Calculated properties

At the r2SCAN level, AgCdF3 in R3c shows a volume of 15.0 Å³/atom.
According to r2SCAN, Y2N in I4_1/amd has a volume of 20.9 Å³/atom.
At the r2SCAN level, MnSiP in C2/m shows a volume of 12.1 Å³/atom.
At the r2SCAN level, ordered RuIn0.5Ga1.5 in C2 shows a volume of 15.2 Å³/atom.